Crystal & Symmetry & Case & Functional & Remark & Result \\
\hline
Al4CuRh & P4/mmm, #123 & pressurized to 2.5 GPa & PBEsol & - & density of electronic states g(E) within roughly 0.2 eV on either side of the Fermi level 0.461 states/eV per atom \\
Li3AuBr4 & I4/mmm & - & PBE & - & density of electronic states g(E) within roughly 0.2 eV on either side of the Fermi level 0.087 states/eV per atom; Hill-averaged shear modulus GH 12.34 GPa; polycrystalline Young's modulus (Hill) 32.53 GPa; stiffness matrix element C11 52.37 GPa; stiffness matrix element C12 22.59 GPa; stiffness matrix element C13 21.47 GPa \\
Na2TiMoO6 & P4/mmm & - & revPBE & doubtful & density of electronic states g(E) within roughly 0.2 eV on either side of the Fermi level 0.082 states/eV per atom \\
Nb2ScKO6 & P4/mmm, #123 & - & r2SCAN & - & density of electronic states g(E) within roughly 0.2 eV on either side of the Fermi level 0.487 states/eV per atom \\
A15 AuZr3 & Pm-3n, #223 & (110) biaxial strain, ε = -1% & optB88-vdW & - & density of electronic states g(E) within roughly 0.2 eV on either side of the Fermi level 1.116 states/eV per atom \\
AuMg6Sb & Amm2, #38 & - & r²SCAN+SOC & doubtful & density of electronic states g(E) within roughly 0.2 eV on either side of the Fermi level 0.287 states/eV per atom \\
As2GaAl2N5 & R3m, #160 & - & LDA & - & density of electronic states g(E) within roughly 0.2 eV on either side of the Fermi level 0.399 states/eV per atom \\
Ni2Pt2SiGe3 & Pm, #6 & (001) biaxial strain, ε = +3% & r²SCAN+rVV10 & - & density of electronic states g(E) within roughly 0.2 eV on either side of the Fermi level 0.284 states/eV per atom \\
A15 Nb3Ge & - & (110)-plane biaxial strain: +2%, cell clamped out of plane & LDA & - & density of electronic states g(E) within roughly 0.2 eV on either side of the Fermi level 1.272 states/eV per atom; strain energy 15.19 meV atom⁻¹; mean in-plane stress σ∥ (positive = tensile) 7.783 GPa \\
Ni2GeSi & Pmc21, #26 & (100) biaxial strain, ε = -0.5% & PBE & - & density of electronic states g(E) within roughly 0.2 eV on either side of the Fermi level 0.296 states/eV per atom; strain energy 0.192 meV atom⁻¹; mean in-plane stress σ∥ (positive = tensile) -0.713 GPa \\
VSe2 & - & ultrathin sheet & LDA & - & density of electronic states g(E) within roughly 0.2 eV on either side of the Fermi level 0.807 states/eV per atom; highest spin moment of any atom 0.003 μ_B \\
ReSSe & - & ultrathin sheet & r²SCAN+rVV10 & - & density of electronic states g(E) within roughly 0.2 eV on either side of the Fermi level 0.872 states/eV per atom \\